DFT results

Q: What does DFT-HSE06 give for As2 In1 K3 in #72?
A: The calculated band gap is 1.3 eV.

Task: estimate the DFT-r2SCAN result for La3 Ru7 in #62.
Answer: density 9.90 g/cm³, energy above competing phases 76 meV/atom, cohesive energy 5.66 eV/atom and states at Fermi level 0.90 per eV per atom

Q: What does r²SCANh give for Ga2 O5 Ti1 in #63?
A: The calculated least direct gap is 4.45 eV, the calculated band gap with spin-orbit coupling is 4.36 eV, the density is 5.05 g/cm³ and the energy above competing phases is 43 meV/atom.

Task: estimate the G₀W₀@HSE06 with spin-orbit coupling result for Bi1 Cd1 Na1 in #216.
Answer: inversion energy by G0W0 (negative if inverted) -1.91 eV, margin of the class by G0W0 1.91 eV and lasting inversion energy by G0W0 0.00 eV

Q: What does DFT-r2SCAN give for BaTi3Ga5 in P4/mmm?
A: The density is 5.70 g/cm³, the energy above competing phases is 190 meV/atom, the cohesive energy is 3.72 eV/atom and the states at Fermi level is 0.70 per eV per atom.

Q: What does DFT-r2SCAN give for Zn2SiO4-II?
A: The bulk modulus is 150 GPa.

Task: estimate the DFT-r2SCAN result for Fe1 Li3 N2 in #72.
Answer: shear modulus 75 GPa and Young's modulus 178 GPa

Task: estimate the DFT-r2SCAN result for BaTi5Al3 in P4/nmm (remark: the magnetic order is undecided).
Answer: net magnetic moment 0.0 μB/atom

Q: What does PBEsol+DMFT at 600 K with a fixed double counting give for Fe4 Pt1 in #166 (double counting: fixed, bands: pbesol, kelvin: 600)?
A: The magnetic ions' share of the states at the poorer edge of the gap by DMFT, taken as 0 if there is no gap or a wide band sets it is 0.00 % and the mean lasting moment of the Fe atoms by DMFT is 2.30 μB.

Task: estimate the r²SCAN+rVV10 result for Au1 Co1 Cu1 Se3 in #6 (remark: the magnetic order is undecided).
Answer: largest atomic moment 1.13 μB, magnetisation 0.10 T, size of the spin polarisation at Fermi level 40 % and lead of parallel spins over the best other order 0.0 meV per magnetic atom

Q: What does r²SCAN+U give for Ag3 Nb1 Ni1 O5 in #2?
A: The density is 6.76 g/cm³ and the energy above competing phases is 11 meV/atom.

Q: What does DFT-r2SCAN give for Ge3 La2 Mg3 in #10?
A: The volume is 25 Å³/atom.

Task: estimate the r²SCAN+rVV10 result for Ge1 Nd2 O12 Pd1 Ru2 in #149.
Answer: volume 13 Å³/atom

Q: What does r²SCAN+U give for In1 La1 Ni1 O6 Ru1 in #77?
A: The volume is 12 Å³/atom.

Q: What does DFT-r2SCAN give for Cu3 Gd1 O3 in #13?
A: The volume is 14 Å³/atom.

Q: What does DFT-r2SCAN give for Cu6 Sn1 in #147?
A: The formation energy is 0.0 eV/atom.